Formula & Space group & System & Functional & Remark & Result & experimental value \\
\hline
MgSiAs₂O₈ & Amm2 & - & MACE-MPA-0+D3(BJ) (machine-learned potential) & - & shear modulus (VRH average) 38.36 GPa; E_VRH 97.38 GPa; Poisson's ratio from the Hill-averaged bulk and shear moduli 0.269; polycrystalline longitudinal sound velocity 5.533 km s⁻¹; polycrystalline transverse sound velocity 3.109 km s⁻¹; Debye temperature ΘD from the average sound velocity 456.1 K & - \\
In₈N₇As & Cm & - & DFT (PBE) & doubtful: the k-mesh, or the interpolation on it, may be too coarse & volume per atom 17.4 Å³/atom & - \\
CeTi₂Ga₂Sb & P4mm & under an applied pressure of 2 GPa & DFT (PBE) & - & cell parameter a 4.054 angstrom; lattice parameter c 7.663 angstrom; mass density 6.554 g cm⁻³; avg. NN distance rNN 2.765 angstrom & - \\
MnP-type palladium monosilicide & - & - & DFT (r2SCAN) & doubtful: it includes the strain energy of another functional's geometry & E_f -0.51 eV/atom & formation enthalpy = -57.7 kJ/mol, or -0.299 eV/atom (298 K) \\
Sn₂AuIn & Fm-3m & - & DFT (PBE) & - & volume per atom 24.9 Å³/atom & - \\
Pb₄SnSe₅ & R-3m & +0.5% biaxial strain parallel to (0001) & PET-OMAD-S (machine-learned potential) & - & volume per atom 28.1 Å³/atom & - \\
InB₅N₆ & Cm & - & HSE06@PBE & - & calculated bandgap energy 1.88 eV & - \\
HfNb3CN3 & Amm2 & - & rVV10 & - & calculated bandgap energy 0.00 eV & - \\